crystal & symmetry & system & functional & remark & mean density of states in a window of roughly ±0.4 eV centred on E$_F$ [states/eV per atom] \\
\hline
Ca$_3$Ta$_3$WN$_8$ & R$\bar{3}$m & O$_{N}$ center (6-fold site), 1 in every 16 substituted & HSE12s & - & 0.323 \\
ordered Sn$_{0.6}$Ge$_{0.4}$ & Imm2 & - & DFT (PBEsol) & - & 0.107 \\
Pd2InF8 & C2/m & O substituting for F (site 3 of 3), 1 in 24 & BEEF-vdW & doubtful: the average over energy may be far from the value at the Fermi level itself, and can even change the other way & 0.325 \\
SrPd$_4$Bi$_2$ & I4/mcm & Au$_{Pd}$ center, x_Au = 6.25% & hybrid DFT (HSE06) & - & 0.410 \\
SrPtCuAl5 & Imm2 & - & optB88-vdW & - & 0.281 \\
HfCoZn & P2$_1$/m & - & MS-PBEl & - & 0.552 \\
MAX-phase Nb$_2$GaC & - & Pb$_{Ga}$ center, 1 in every 8 substituted & optPBE-vdW & - & 0.440 \\
Mg$_2$RhGa & P6$_3$/mmc & Pb$_{Ga}$ center, 1 in every 8 substituted & r2SCAN+SOC & - & 0.501 \\